At the HSE06 level, Ge on Ga's site next to N on O's site in beta-Ga2O3 [C2/m] (charge +1, spin 1/2, on the Ga site with 4 O at a mean 1.84 Å and the O site with 3 Ga at a mean 1.87 Å, about C1 symmetry, nucleus: Ga with 4 O at 1.83 to 1.86 Å, 3.42 Å from the atom with the most spin) (remark: the isotropic part lacks core polarization) shows a ⁶⁹Ga A-tensor eigenvalue of least magnitude of -6.58 MHz, a ⁶⁹Ga A-tensor eigenvalue of intermediate magnitude of -7.70 MHz and a largest-magnitude principal value of the ⁶⁹Ga hyperfine tensor of -7.78 MHz.
According to HSE06, a Rh dopant on a Ga site (RhGa) in wurtzite gallium(III) nitride (charge +1, spin 1/2, about C1 symmetry, nucleus: Ga with 4 N at 1.93 to 1.97 Å, 3.19 Å from the atom with the most spin) (remark: the isotropic part lacks core polarization) has a ⁶⁹Ga A-tensor eigenvalue of least magnitude of -21.6 MHz, a ⁶⁹Ga A-tensor eigenvalue of intermediate magnitude of -23.3 MHz and a largest-magnitude principal value of the ⁶⁹Ga hyperfine tensor of -25.3 MHz.